First-principles data

* Cu7MnAs4 (space group #111), at 1 GPa: DFT-PBE magnetic moment 0.23 μB per atom
* AuNi2 (space group #139), spins alternating (100) planes: LAK (remark: doubtful: it includes the strain energy of another functional's geometry) energy relative to the ferromagnetic start 104.6 meV per Ni atom
* IrCu (space group #166): PET-OMat-S (machine-learned potential) lowest optical phonon at the zone centre (negative if imaginary) 117.1 cm⁻¹
* In5AlSb6 (space group P3m1): PET-OMat-S (machine-learned potential) volume 35.4 Å³ per atom
* AlB2-type TiB2: DFT-r2SCAN lowest optical phonon at the zone centre (negative if imaginary) 518.9 cm⁻¹
* spinel Y2CdS4 (space group #227), -1.5% biaxial strain in the (001) plane: DFT-r2SCAN static dielectric constant 12.9
* CdZn4S5 (space group R3m), +2.4% biaxial strain in the (10-10) plane, other dimensions held: DFT-PBEsol electron effective mass 0.15 electron masses
* HfTa2NbN4 (space group #65), at 4.5 GPa: PET-MAD-S 1.6 (machine-learned potential) volume 10.7 Å³ per atom